V3N2 (No. 166) was studied in r²SCAN, where its net magnetic moment μ equals 0.0 μ_B/atom. Within r²SCAN, SrAcCu2Sb2 (No. 164) is found to have a net magnetic moment μ of 0.0 μ_B/atom. Within r²SCAN, Sc2MgRu (Fm-3m) is found to have a net magnetic moment μ of 0.0 μ_B/atom. ordered Zr0.5Ti0.5S3 (No. 6) was studied in HSE06+D3, where its net magnetic moment μ equals 0.0 μ_B/atom. Cs2PdClF3 (No. 38) was studied in r2SCAN+rVV10, where its net magnetic moment μ equals 0.0 μ_B/atom. Within r²SCAN, ordered MoGa0.5Al0.5B2 (No. 187) is found to have a net magnetic moment μ of 0.0 μ_B/atom. Within r²SCAN, NaLuGeO4 (No. 62) is found to have a net magnetic moment μ of 0.0 μ_B/atom. Within PBEsol, LiCo2Si (No. 225) is found to have a net magnetic moment μ of 0.0 μ_B/atom. ordered ZnSn0.5Ge0.5O3 (No. 146) was studied in r²SCAN, where its net magnetic moment μ equals 0.0 μ_B/atom. BaMg3Hg2 (No. 191) was studied in PBEsol, where its net magnetic moment μ equals 0.0 μ_B/atom. Within HSE06, K2RhInH6 (No. 166) is found to have a net magnetic moment μ of 0.0 μ_B/atom. KCu2VS4 (No. 40) was studied in r2SCAN+rVV10, where its net magnetic moment μ equals 0.0 μ_B/atom. Within r²SCAN, TlPt2S3 (No. 164) is found to have a net magnetic moment μ of 0.0 μ_B/atom. Within PBE, NaAgTe (No. 62) is found to have a net magnetic moment μ of 0.0 μ_B/atom. YScCo4Si2B2 (No. 123) was studied in r²SCAN, where its net magnetic moment μ equals 0.0 μ_B/atom. LiCo2CrO4 (No. 65) was studied in r2SCAN+U, where its net magnetic moment μ equals 0.4 μ_B/atom. Rb3TaO4 (P-1) was studied in r2SCAN+rVV10, where its net magnetic moment μ equals 0.0 μ_B/atom. Within r2SCAN+rVV10, RbNaO (No. 189) is found to have a net magnetic moment μ of 0.0 μ_B/atom. Within r²SCAN, Ba3CaTi4O12 (Amm2) is found to have a net magnetic moment μ of 0.0 μ_B/atom. Within r²SCAN, LiCu2Zn3 (No. 164) is found to have a net magnetic moment μ of 0.0 μ_B/atom. Within PBEsol, Tl2CdSiTe4 (I-42m) is found to have a net magnetic moment μ of 0.0 μ_B/atom. Within r2SCAN+rVV10, La3Ge3I2 (No. 12) is found to have a net magnetic moment μ of 0.0 μ_B/atom. PbS (No. 71) was studied in r²SCAN, where its net magnetic moment μ equals 0.0 μ_B/atom. Within r2SCAN+rVV10, RbNbBr6 (No. 216) is found to have a net magnetic moment μ of 0.0 μ_B/atom.